Relaxed structures from a DFT study of CH3CH2I adsorbed on Mo(110) precovered with 4.5 N(CH3)2 per nm²

They can include metastable forms and reference structures, such as a clean host or a free molecule. Learned potentials proposed many of the starting structures, and made any amorphous part.

A slab (C12H35IMo64N5), relaxed in rev-vdW-DF2 with the first 32 atoms held:
117
Lattice="10.9074 0 0 -3.6358 10.2836 0 0 0 25" pbc="T T F"
Mo 0 0 6
Mo 2.727 0 6
Mo 5.454 0 6
Mo 8.181 0 6
Mo -0.909 2.571 6
Mo 1.818 2.571 6
Mo 4.545 2.571 6
Mo 7.272 2.571 6
Mo -1.818 5.142 6
Mo 0.909 5.142 6
Mo 3.636 5.142 6
Mo 6.363 5.142 6
Mo -2.727 7.713 6
Mo 0 7.713 6
Mo 2.727 7.713 6
Mo 5.454 7.713 6
Mo 0.909 1.285 8.226
Mo 3.636 1.285 8.226
Mo 6.363 1.285 8.226
Mo 9.089 1.285 8.226
Mo 0 3.856 8.226
Mo 2.727 3.856 8.226
Mo 5.454 3.856 8.226
Mo 8.181 3.856 8.226
Mo -0.909 6.427 8.226
Mo 1.818 6.427 8.226
Mo 4.545 6.427 8.226
Mo 7.272 6.427 8.226
Mo -1.818 8.998 8.226
Mo 0.909 8.998 8.226
Mo 3.636 8.998 8.226
Mo 6.363 8.998 8.226
Mo 4.527 2.578 10.431
Mo 0.928 5.131 10.449
Mo 3.652 5.128 10.442
Mo 2.715 7.718 10.431
Mo 1.781 2.599 10.472
Mo 7.252 2.592 10.484
Mo 9.959 2.606 10.488
Mo -1.783 5.103 10.498
Mo 6.388 5.115 10.465
Mo -0.027 7.739 10.481
Mo 5.433 7.725 10.456
Mo 8.151 7.73 10.467
Mo -3.609 10.251 10.496
Mo -0.886 10.267 10.454
Mo 1.848 10.27 10.462
Mo 4.561 10.276 10.459
Mo 0.906 1.315 12.531
Mo 3.616 1.298 12.517
Mo 6.375 1.272 12.529
Mo -0.916 6.417 12.542
Mo 1.802 6.432 12.524
Mo 4.553 6.428 12.521
Mo 7.299 6.43 12.527
Mo 9.103 1.295 12.557
Mo 2.744 3.825 12.667
Mo 5.415 3.877 12.656
Mo 0.919 8.954 12.665
Mo 3.635 8.969 12.684
Mo 6.404 9.054 12.715
Mo 0.007 3.87 12.938
Mo 8.101 3.885 12.94
Mo -1.778 9.008 12.894
N 1.66 4.148 14.515
N 7.633 8.909 14.528
N -0.19 9.244 14.507
H 3.582 1.136 14.617
N 9.495 3.695 14.61
N 6.377 3.833 14.564
H 1.603 6.334 14.586
H 7.628 6.785 14.747
H 9.404 1.547 14.755
H 6.664 1.738 14.849
H 5.742 5.841 14.863
H 0.54 0.683 14.953
H -1.447 5.744 15.113
H -0.275 7.22 15.105
C 3.708 0.209 15.226
H 1.742 2.139 15.17
C 1.889 5.43 15.182
C 7.493 7.707 15.346
C 9.507 2.454 15.388
C 6.252 2.622 15.374
C 5.893 4.912 15.436
I 3.946 9.355 15.391
H 2.945 5.537 15.481
C -0.046 8.202 15.531
C -3.267 10.018 15.482
H 4.737 0.215 15.627
H 5.194 2.429 15.626
C 1.934 3.145 15.554
C -1.451 4.766 15.61
H 6.499 7.678 15.829
H -0.46 2.338 15.95
H 2.992 3.193 15.883
H 4.919 4.628 15.88
H 0.988 8.181 15.93
H 6.678 10.095 16.024
H 3.011 0.35 16.076
H 8.682 2.433 16.118
H 1.263 5.536 16.093
H -2.649 7.66 16.145
H 8.545 4.696 16.232
H -2.47 9.88 16.237
H 6.803 2.709 16.333
H -0.582 4.702 16.292
H 6.588 5.118 16.277
H -0.722 8.394 16.388
H 1.308 3.324 16.453
H 4.381 6.88 16.607
C 3.843 7.726 17.047
H 2.773 7.506 17.139
H 5.532 8.548 18.134
C 4.474 8.291 18.294
H 3.954 9.198 18.638
H 4.433 7.556 19.117

A slab (C12H35IMo64N5), relaxed in rev-vdW-DF2 with the first 32 atoms held:
117
Lattice="10.9074 0 0 -3.6358 10.2836 0 0 0 25" pbc="T T F"
Mo 0 0 6
Mo 2.727 0 6
Mo 5.454 0 6
Mo 8.181 0 6
Mo -0.909 2.571 6
Mo 1.818 2.571 6
Mo 4.545 2.571 6
Mo 7.272 2.571 6
Mo -1.818 5.142 6
Mo 0.909 5.142 6
Mo 3.636 5.142 6
Mo 6.363 5.142 6
Mo -2.727 7.713 6
Mo 0 7.713 6
Mo 2.727 7.713 6
Mo 5.454 7.713 6
Mo 0.909 1.285 8.226
Mo 3.636 1.285 8.226
Mo 6.363 1.285 8.226
Mo 9.089 1.285 8.226
Mo 0 3.856 8.226
Mo 2.727 3.856 8.226
Mo 5.454 3.856 8.226
Mo 8.181 3.856 8.226
Mo -0.909 6.427 8.226
Mo 1.818 6.427 8.226
Mo 4.545 6.427 8.226
Mo 7.272 6.427 8.226
Mo -1.818 8.998 8.226
Mo 0.909 8.998 8.226
Mo 3.636 8.998 8.226
Mo 6.363 8.998 8.226
Mo 4.527 2.578 10.431
Mo 0.928 5.131 10.449
Mo 3.652 5.128 10.442
Mo 2.715 7.718 10.431
Mo 1.781 2.599 10.472
Mo 7.252 2.591 10.484
Mo 9.959 2.606 10.488
Mo -1.783 5.103 10.498
Mo 6.388 5.115 10.465
Mo -0.027 7.739 10.481
Mo 5.433 7.725 10.456
Mo 8.15 7.73 10.467
Mo -3.609 10.251 10.496
Mo -0.886 10.267 10.454
Mo 1.848 10.27 10.462
Mo 4.561 10.275 10.459
Mo 0.905 1.315 12.532
Mo 3.617 1.298 12.517
Mo 6.375 1.272 12.529
Mo -0.916 6.417 12.542
Mo 1.802 6.432 12.524
Mo 4.552 6.428 12.521
Mo 7.299 6.43 12.527
Mo 9.103 1.296 12.557
Mo 2.743 3.825 12.667
Mo 5.415 3.877 12.655
Mo 0.919 8.954 12.664
Mo 3.635 8.969 12.684
Mo 6.403 9.054 12.715
Mo 0.007 3.87 12.938
Mo 8.102 3.884 12.94
Mo -1.778 9.009 12.893
N 1.659 4.149 14.515
N 7.634 8.91 14.528
N -0.19 9.246 14.506
H 3.583 1.138 14.615
N 9.495 3.694 14.61
N 6.377 3.835 14.563
H 1.593 6.334 14.584
H 7.628 6.786 14.747
H 9.408 1.547 14.754
H 6.665 1.739 14.849
H 5.741 5.843 14.861
H 0.543 0.683 14.953
H -1.449 5.743 15.114
H -0.278 7.222 15.107
C 3.709 0.21 15.224
H 1.744 2.142 15.171
C 1.887 5.433 15.18
C 7.493 7.708 15.346
C 9.509 2.453 15.387
C 6.253 2.624 15.374
C 5.893 4.914 15.435
I 3.95 9.359 15.389
H 2.943 5.544 15.475
C -0.047 8.204 15.531
C -3.265 10.019 15.482
H 4.739 0.216 15.623
H 5.195 2.432 15.626
C 1.935 3.148 15.554
C -1.451 4.765 15.61
H 6.499 7.679 15.829
H 2.994 3.197 15.882
H 4.918 4.63 15.879
H 0.986 8.181 15.929
H -0.459 2.339 15.951
H 6.681 10.097 16.024
H 3.014 0.353 16.075
H 8.683 2.43 16.117
H 1.263 5.537 16.092
H -2.649 7.661 16.146
H 8.545 4.694 16.232
H -2.469 9.879 16.237
H 6.804 2.711 16.332
H -0.583 4.702 16.292
H 6.588 5.12 16.276
H -0.723 8.398 16.388
H 1.31 3.327 16.453
H 4.367 6.886 16.614
H 2.765 7.525 17.144
C 3.836 7.737 17.051
H 5.53 8.55 18.135
C 4.47 8.302 18.296
H 3.957 9.214 18.636
H 4.423 7.571 19.123

A slab (C12H35IMo64N5), relaxed in rev-vdW-DF2 with the first 32 atoms held:
117
Lattice="10.9074 0 0 -3.6358 10.2836 0 0 0 25" pbc="T T F"
Mo 0 0 6
Mo 2.727 0 6
Mo 5.454 0 6
Mo 8.181 0 6
Mo -0.909 2.571 6
Mo 1.818 2.571 6
Mo 4.545 2.571 6
Mo 7.272 2.571 6
Mo -1.818 5.142 6
Mo 0.909 5.142 6
Mo 3.636 5.142 6
Mo 6.363 5.142 6
Mo -2.727 7.713 6
Mo 0 7.713 6
Mo 2.727 7.713 6
Mo 5.454 7.713 6
Mo 0.909 1.285 8.226
Mo 3.636 1.285 8.226
Mo 6.363 1.285 8.226
Mo 9.089 1.285 8.226
Mo 0 3.856 8.226
Mo 2.727 3.856 8.226
Mo 5.454 3.856 8.226
Mo 8.181 3.856 8.226
Mo -0.909 6.427 8.226
Mo 1.818 6.427 8.226
Mo 4.545 6.427 8.226
Mo 7.272 6.427 8.226
Mo -1.818 8.998 8.226
Mo 0.909 8.998 8.226
Mo 3.636 8.998 8.226
Mo 6.363 8.998 8.226
Mo 4.561 2.574 10.441
Mo 0.887 5.156 10.438
Mo 0.017 7.709 10.447
Mo 2.72 0.015 10.454
Mo 5.438 0.013 10.46
Mo 8.158 0.013 10.462
Mo 10.881 0.028 10.487
Mo 7.303 2.54 10.484
Mo -0.881 2.552 10.451
Mo 1.846 2.559 10.457
Mo 3.617 5.166 10.48
Mo 6.328 5.177 10.484
Mo 9.056 5.171 10.47
Mo -2.704 7.705 10.453
Mo 2.745 7.69 10.47
Mo 5.489 7.675 10.493
Mo 2.734 3.839 12.525
Mo -0.022 3.856 12.517
Mo 5.468 3.854 12.543
Mo 8.183 3.861 12.527
Mo -1.837 8.996 12.54
Mo 3.66 8.986 12.532
Mo 6.366 8.964 12.539
Mo 0.916 9.006 12.558
Mo 0.909 1.238 12.681
Mo 3.651 1.321 12.669
Mo 6.391 1.329 12.671
Mo -0.909 6.382 12.676
Mo 1.754 6.446 12.658
Mo 9.12 1.295 12.887
Mo 4.449 6.434 12.925
Mo 7.262 6.414 12.934
N 7.587 1.099 14.49
N -0.225 1.452 14.517
N 2.743 6.255 14.545
N -2.032 6.56 14.524
N 5.827 6.195 14.592
H -0.013 3.602 14.661
H 5.585 4.04 14.725
H -2.107 8.709 14.666
H 4.043 9.241 14.661
H 3.04 4.122 14.757
H 7.666 3.143 14.974
H 2.15 8.252 14.957
H 8.979 4.521 15.069
H 6.915 9.7 15.052
H 5.867 8.228 15.158
I 3.71 0.37 15.293
C 0.023 2.676 15.276
C 5.801 4.941 15.345
C 2.605 5.003 15.29
C -1.848 7.806 15.263
C 3.827 10.152 15.266
C 10.763 0.384 15.519
C 7.473 2.184 15.467
H 1.544 4.803 15.512
C -1.764 5.509 15.511
C 2.25 7.288 15.469
C 5.782 7.241 15.62
H -0.808 7.907 15.614
H 1.026 2.638 15.744
H 2.818 10.06 15.703
H 6.46 2.224 15.91
H 6.754 4.755 15.86
H -0.713 5.556 15.862
H 1.249 7.009 15.854
H 0.865 0.335 15.972
H -0.727 2.826 16.079
H 5.015 4.976 16.117
H -2.511 7.87 16.15
H 4.56 10.112 16.095
H 4.832 7.199 16.183
H 10.042 0.56 16.34
H 8.199 2.05 16.295
H 3.132 5.052 16.262
H 8.5 5.629 16.407
H 6.6 7.11 16.352
H 2.913 7.411 16.351
H 4.248 3.259 17.122
C 4.36 1.137 17.494
H 5.453 1.062 17.491
H 2.717 2.539 17.67
C 3.811 2.502 17.788
H 3.907 0.32 18.069
H 4.038 2.812 18.826

A slab (C12H35IMo64N5), relaxed in rev-vdW-DF2 with the first 32 atoms held:
117
Lattice="10.9074 0 0 -3.6358 10.2836 0 0 0 25" pbc="T T F"
Mo 0 0 6
Mo 2.727 0 6
Mo 5.454 0 6
Mo 8.181 0 6
Mo -0.909 2.571 6
Mo 1.818 2.571 6
Mo 4.545 2.571 6
Mo 7.272 2.571 6
Mo -1.818 5.142 6
Mo 0.909 5.142 6
Mo 3.636 5.142 6
Mo 6.363 5.142 6
Mo -2.727 7.713 6
Mo 0 7.713 6
Mo 2.727 7.713 6
Mo 5.454 7.713 6
Mo 0.909 1.285 8.226
Mo 3.636 1.285 8.226
Mo 6.363 1.285 8.226
Mo 9.089 1.285 8.226
Mo 0 3.856 8.226
Mo 2.727 3.856 8.226
Mo 5.454 3.856 8.226
Mo 8.181 3.856 8.226
Mo -0.909 6.427 8.226
Mo 1.818 6.427 8.226
Mo 4.545 6.427 8.226
Mo 7.272 6.427 8.226
Mo -1.818 8.998 8.226
Mo 0.909 8.998 8.226
Mo 3.636 8.998 8.226
Mo 6.363 8.998 8.226
Mo 4.527 2.578 10.431
Mo 0.928 5.131 10.45
Mo 3.652 5.128 10.441
Mo 2.715 7.718 10.431
Mo 1.781 2.599 10.472
Mo 7.252 2.591 10.483
Mo 9.959 2.606 10.488
Mo -1.783 5.104 10.498
Mo 6.388 5.114 10.465
Mo -0.027 7.739 10.48
Mo 5.433 7.725 10.456
Mo 8.15 7.73 10.467
Mo -3.609 10.251 10.497
Mo -0.886 10.267 10.454
Mo 1.848 10.269 10.462
Mo 4.561 10.275 10.459
Mo 0.905 1.315 12.531
Mo 3.617 1.298 12.517
Mo 6.376 1.272 12.529
Mo -0.916 6.417 12.541
Mo 1.803 6.433 12.524
Mo 4.552 6.428 12.521
Mo 7.299 6.43 12.527
Mo 9.102 1.295 12.557
Mo 2.743 3.825 12.667
Mo 5.415 3.877 12.655
Mo 0.92 8.954 12.664
Mo 3.635 8.969 12.685
Mo 6.405 9.053 12.716
Mo 0.008 3.87 12.938
Mo 8.103 3.884 12.939
Mo -1.778 9.008 12.893
N 1.66 4.149 14.515
N 7.636 8.91 14.528
N -0.188 9.244 14.506
H 3.584 1.136 14.616
N 9.496 3.693 14.61
N 6.379 3.833 14.562
H 1.593 6.334 14.584
H 7.629 6.787 14.747
H 9.41 1.546 14.755
H 6.665 1.737 14.845
H 5.743 5.841 14.863
H 0.546 0.685 14.951
H -1.449 5.742 15.113
H -0.278 7.221 15.105
C 3.712 0.209 15.224
H 1.748 2.142 15.171
C 1.886 5.433 15.18
C 7.495 7.709 15.347
C 9.511 2.453 15.388
C 6.255 2.621 15.371
C 5.892 4.91 15.434
I 3.959 9.358 15.39
H 2.942 5.544 15.476
C -0.045 8.202 15.529
C -3.26 10.021 15.481
H 4.742 0.214 15.622
H 5.197 2.429 15.624
C 1.937 3.148 15.554
C -1.452 4.765 15.609
H 6.5 7.68 15.829
H 2.996 3.198 15.881
H 4.917 4.625 15.875
H 0.989 8.178 15.926
H -0.457 2.339 15.951
H 6.687 10.099 16.026
H 3.018 0.351 16.076
H 8.685 2.429 16.117
H 1.262 5.537 16.092
H -2.648 7.661 16.146
H 8.544 4.694 16.231
H -2.462 9.882 16.234
H 6.806 2.707 16.33
H -0.584 4.702 16.292
H 6.585 5.115 16.278
H -0.719 8.396 16.387
H 1.313 3.325 16.453
H 4.375 6.882 16.607
C 3.851 7.735 17.051
H 2.78 7.528 17.154
H 5.562 8.53 18.123
C 4.502 8.29 18.293
H 4 9.205 18.642
H 4.457 7.555 19.116

A slab (C10H30Mo64N5), relaxed in rev-vdW-DF2 with the first 32 atoms held:
109
Lattice="10.9074 0 0 -3.6358 10.2836 0 0 0 25" pbc="T T F"
Mo 0 0 6
Mo 2.727 0 6
Mo 5.454 0 6
Mo 8.181 0 6
Mo -0.909 2.571 6
Mo 1.818 2.571 6
Mo 4.545 2.571 6
Mo 7.272 2.571 6
Mo -1.818 5.142 6
Mo 0.909 5.142 6
Mo 3.636 5.142 6
Mo 6.363 5.142 6
Mo -2.727 7.713 6
Mo 0 7.713 6
Mo 2.727 7.713 6
Mo 5.454 7.713 6
Mo 0.909 1.285 8.226
Mo 3.636 1.285 8.226
Mo 6.363 1.285 8.226
Mo 9.089 1.285 8.226
Mo 0 3.856 8.226
Mo 2.727 3.856 8.226
Mo 5.454 3.856 8.226
Mo 8.181 3.856 8.226
Mo -0.909 6.427 8.226
Mo 1.818 6.427 8.226
Mo 4.545 6.427 8.226
Mo 7.272 6.427 8.226
Mo -1.818 8.998 8.226
Mo 0.909 8.998 8.226
Mo 3.636 8.998 8.226
Mo 6.363 8.998 8.226
Mo 4.526 2.582 10.441
Mo 0.93 5.132 10.446
Mo 3.651 5.134 10.437
Mo 2.722 7.732 10.447
Mo 5.445 7.718 10.447
Mo 1.783 2.601 10.47
Mo 7.256 2.589 10.477
Mo 9.964 2.608 10.483
Mo -1.782 5.105 10.492
Mo 6.389 5.114 10.472
Mo -0.027 7.741 10.481
Mo 8.157 7.729 10.467
Mo -3.607 10.254 10.483
Mo -0.889 10.267 10.456
Mo 1.834 10.276 10.453
Mo 4.558 10.273 10.455
Mo 0.9 1.306 12.531
Mo 3.607 1.293 12.519
Mo 6.382 1.252 12.537
Mo -0.909 6.409 12.54
Mo 1.81 6.448 12.529
Mo 7.299 6.42 12.532
Mo 4.551 6.452 12.535
Mo 9.106 1.274 12.553
Mo 3.656 8.995 12.61
Mo 2.744 3.828 12.671
Mo 5.404 3.878 12.654
Mo 0.927 8.958 12.682
Mo 6.36 9.049 12.703
Mo 0.01 3.871 12.935
Mo 8.105 3.872 12.931
Mo -1.796 9.004 12.896
N 6.405 3.684 14.538
N 1.673 4.134 14.525
N 7.569 8.864 14.507
N -0.219 9.206 14.506
H 3.528 1.09 14.636
N 9.495 3.705 14.604
H 1.686 6.317 14.617
H 6.706 1.545 14.723
H 7.581 6.727 14.7
H 9.251 1.574 14.808
H 0.39 0.633 14.977
H 5.792 5.673 14.982
H -1.424 5.765 15.065
H -0.223 7.171 15.064
C 3.619 0.164 15.25
H 1.685 2.114 15.15
C 1.923 5.404 15.214
C 6.273 2.421 15.268
C 7.412 7.647 15.299
C 9.48 2.48 15.408
H 5.215 2.222 15.498
C 1.914 3.108 15.548
C 5.93 4.708 15.486
H 2.978 5.488 15.534
C -0.058 8.153 15.516
C -3.442 9.959 15.475
C -1.431 4.798 15.581
H 4.625 0.172 15.709
H 6.4 7.599 15.744
H -0.462 2.309 15.908
H 2.973 3.113 15.877
H 4.95 4.408 15.906
H 0.965 8.171 15.944
H 6.453 10.001 15.924
H 2.869 0.288 16.056
H 1.283 5.515 16.113
H 8.155 7.594 16.12
H 6.816 2.445 16.234
H 8.711 2.542 16.197
H 8.57 4.754 16.212
H -0.558 4.74 16.257
H 6.623 4.838 16.342
H -2.714 9.824 16.3
H -0.772 8.295 16.351
H 1.296 3.296 16.45
